Computed values

We ran hybrid DFT (HSE06) on TiAlRu (space group #51) (2 + 2 superlattice) and found that its volume per atom is 15.0 Å^3/atom.
We ran DFT-PBEsol on PtAg3 (space group Pm-3m) and found that its volume per atom is 16.1 Å^3/atom.
When Ca2Pd2Al2SiGe (space group #6) (1 + 1 superlattice) is calculated with DFT-PBEsol, the volume per atom is 20.2 Å^3/atom.
When HfTe2 (space group P63mc) is calculated with DFT-PBEsol, the volume per atom is 29.3 Å^3/atom.
When TaTi (space group #164) (2 + 2 superlattice) is calculated with PET-MAD-S 1.6 (machine-learned potential), the volume per atom is 18.0 Å^3/atom.
When MnCr (space group #129) (2 + 2 superlattice) is calculated with MACE-MPA-0 (machine-learned potential), the volume per atom is 11.7 Å^3/atom.
When Pt4CoNi (space group #123) (1 + 1 superlattice) is calculated with DFT-PBEsol, the volume per atom is 13.6 Å^3/atom.
When Ni4In3Sn3 (space group P2/m) (1 + 1 superlattice) is calculated with SG4, the volume per atom is 17.6 Å^3/atom.
When Y2SiGe (space group #12) (4 + 4 superlattice) is calculated with DFT (r2SCAN), the volume per atom is 22.2 Å^3/atom.
When La2ZrTiSiGe (space group P222) (2 + 2 superlattice) is calculated with MACE-MPA-0 (machine-learned potential), the volume per atom is 23.7 Å^3/atom.
When CoAg2NiAl4 (space group #47) is calculated with DFT-PBEsol, the volume per atom is 13.7 Å^3/atom.
When UNi4Sn (space group #216) is calculated with DFT-PBEsol, the volume per atom is 13.9 Å^3/atom.